Calculated properties

[DFT (PBEsol)] Cu4CrSe4 (I-42m): D(E) averaged from about 0.4 eV below to about 0.4 eV above E_F = 0.440 states/eV per atom, spin polarisation near the Fermi level = 90.73 %, max. atomic spin moment m_s = 2.307 μB
[hybrid DFT (HSE06)] ScMn4Al8 (C2/m, monoclinic), zinc at the aluminum position (12-fold site), 1 out of 16: D(E) averaged from about 0.4 eV below to about 0.4 eV above E_F = 0.361 states/eV per atom